Relaxed structures from a DFT study of the gas-phase ligand exchange Ta((CH3)3CN)(N(CH3)2)3 + SiH2Cl2 → TaH((CH3)3CN)(N(CH3)2)2 + SiHCl2N(CH3)2

They can include metastable forms and fragments. Learned potentials proposed many of the starting structures.

The reactants' complex (10 C, 2 Cl, 29 H, 4 N, 1 Si and 1 Ta atoms, singlet), relaxed in ωB97X-D3(BJ):
47
pbc="F F F"
Ta -0.015 -0.605 0.344
C -0.072 0.422 -3.475
H -1.027 -0.124 -3.445
H -0.042 1.029 -4.394
H 0.743 -0.316 -3.516
C 0.067 1.31 -2.227
C -1.073 2.34 -2.2
H -1.028 2.947 -1.283
H -2.051 1.836 -2.233
H -1.009 3.018 -3.066
C 1.422 2.036 -2.248
H 2.251 1.312 -2.245
H 1.517 2.665 -3.148
H 1.53 2.685 -1.365
N -0.005 0.466 -1.059
C 2.205 -1.93 -1.322
H 2.222 -0.907 -1.715
H 1.944 -2.617 -2.15
H 3.228 -2.187 -0.987
N 1.259 -2.041 -0.222
C 1.271 -3.389 0.326
H 1.129 -4.136 -0.477
H 2.228 -3.614 0.833
H 0.465 -3.542 1.056
C -3.043 -0.347 -0.014
H -3.611 -0.982 -0.72
H -2.683 0.538 -0.551
H -3.741 -0.017 0.777
N -1.926 -1.078 0.567
C -2.395 -2.25 1.296
H -2.986 -1.956 2.182
H -1.56 -2.868 1.651
H -3.031 -2.88 0.649
C -0.023 2.241 1.553
H 0.147 2.91 2.417
H 0.443 2.687 0.663
H -1.105 2.166 1.379
N 0.542 0.911 1.819
C 2.013 1.009 1.838
H 2.341 1.736 2.602
H 2.393 1.337 0.856
H 2.458 0.034 2.081
Cl 0.486 -1.632 2.918
Si -0.188 0.319 3.55
H -1.533 0.694 3.067
H 0.757 1.247 4.217
Cl -0.916 -0.474 5.423

An intermediate (10 C, 2 Cl, 29 H, 4 N, 1 Si and 1 Ta atoms, singlet), relaxed in ωB97X-D3(BJ):
47
pbc="F F F"
Ta -0.521 -0.314 0.323
C 1.888 -0.992 -2.747
H 2.807 -1.068 -3.35
H 1.14 -0.428 -3.325
H 1.496 -2.007 -2.581
C 2.167 -0.296 -1.406
C 2.715 1.118 -1.659
H 2.871 1.647 -0.707
H 2.012 1.704 -2.269
H 3.678 1.075 -2.193
C 3.183 -1.109 -0.589
H 4.14 -1.201 -1.13
H 2.794 -2.117 -0.387
H 3.374 -0.619 0.378
N 0.94 -0.211 -0.653
C -1.065 1.888 -1.935
H -1.724 2.575 -2.494
H -0.123 2.401 -1.696
H -0.826 1.018 -2.562
N -1.718 1.447 -0.688
C -2.027 2.6 0.17
H -2.606 2.274 1.043
H -2.619 3.351 -0.376
H -1.084 3.046 0.518
C -1.078 1.01 3.039
H -0.697 0.602 3.995
H -1.268 2.09 3.196
H -2.048 0.533 2.836
N -0.133 0.787 1.96
C 1.123 1.466 2.23
H 0.979 2.562 2.315
H 1.844 1.274 1.427
H 1.566 1.121 3.184
C 0.067 -3.345 0.226
H 0.835 -3.856 0.841
H 0.54 -3.013 -0.707
H -0.703 -4.098 -0.033
N -0.51 -2.219 0.931
C -1.164 -2.629 2.159
H -2.027 -3.296 1.968
H -0.457 -3.169 2.819
H -1.533 -1.761 2.724
Cl -4.696 1.592 -1.105
Si -3.013 0.276 -1.049
H -3.33 -0.311 -2.365
H -1.744 -0.824 -1.099
Cl -3.447 -0.576 0.823
